DFT results

Q: What does r2SCAN on HSE06 geometries give for interstitial O complexed with an Al substitutional on Ga in GaInO₄Zn [P2/m, #10] (Ga and Zn ordered in rows, charge +1, spin 1/2, about Cs symmetry, nucleus: In with 6 O at 2.13 to 2.36 Å, 2.36 Å from the atom with the most spin) (remark: the isotropic part lacks core polarization)?
A: The isotropic ¹¹⁵In hyperfine coupling a is -16.8 MHz and the axial ¹¹⁵In hyperfine coupling b (A∥ = a + 2b) is -0.76 MHz.